Formula; Space group; measured; Theory; Remark; Formation energy from the elements [eV/atom]
InGaAlP3; P3m1; -; r²SCAN; -; -0.51
Cs2CdZnF6; Fm-3m; -; PBEsol; -; -2.49
ordered Bi2S0.5Se1.5Te; R3m; -; HSE06+D3(BJ); -; -0.36
MgSc2Se4; I-42m; -; r²SCAN; -; -1.60
fluorite-type chromium(IV) oxide; -; CrO2 (P42/mnm): formation enthalpy -582 kJ/mol (298 K); SCAN+rVV10; -; -2.00
Zr3Rh2PdAl3; P-62m; -; OFR2; -; -0.85
HgSc2SeTe3; P1; -; vdW-DF2; -; -0.84
HfWCu; P4/nmm; -; AM05; -; -0.10
SnSi2Ge3; I-4m2; -; r²SCAN; -; 0.07
TiMnSn2O8; Immm; -; HSE06; doubtful: it includes the strain energy of another functional's geometry; -2.04
HfNbAl4; F-43m; -; HSE06; doubtful: it includes the strain energy of another functional's geometry; -0.43
BaAgZnAs2; I-4m2; -; LDA; doubtful: it includes the strain energy of another functional's geometry; -0.52
InGa5N6; P3m1; -; HSE06; -; -0.41
aluminium monotelluride; Fmm2; -; r2SCAN+D4; doubtful: it includes the strain energy of another functional's geometry; -0.44
FrBiN2; Fd-3m; -; r²SCAN; -; 0.91
ordered LiAlSe0.5S1.5; C2; -; optB88-vdW; doubtful: it includes the strain energy of another functional's geometry; -1.43
Cd3Hg3Se2Te2S2; Cm; -; PBEsol; -; -0.34
Rb2Cd2F4BrCl; I4mm; -; vdW-DF3-opt2; -; -2.17
Gd4O4SeS; C2/m; -; PBEsol; -; -3.18
K2PbI4; C2/m; -; MACE-MPA-0 (machine-learned potential); -; -1.26
Sr2AuAs; Fm-3m; -; PBEsol+D3; -; -0.99
KNaPH; P3m1; -; vdW-DF2; -; -0.45
BaSnZr2O6; Imm2; -; rSCAN; doubtful: it includes the strain energy of another functional's geometry; -3.17
Zr4PdZn; P4/mmm; -; r²SCAN; -; -0.37
Ba4P2O; Cmce; -; PBEsol+D3(BJ); doubtful: it includes the strain energy of another functional's geometry; -1.54
Mn3Ge; P63/mmc; -; LDA; doubtful: it includes the strain energy of another functional's geometry; -0.03
YSc3In2N6; P3m1; -; PBEsol; -; -1.25
Cu2CdGeS4; I-42m; -; rSCAN; doubtful: it includes the strain energy of another functional's geometry; -0.54
BaPtTlSn2; Imm2; -; optB88-vdW; -; -0.52
ordered AlP0.2As0.4Sb0.4; Imm2; -; r²SCAN; -; -0.47
In3Al4SbAs6; Cm; -; HSE06; -; -0.45
In3GaSe3S; Cm; -; LDA; -; -0.54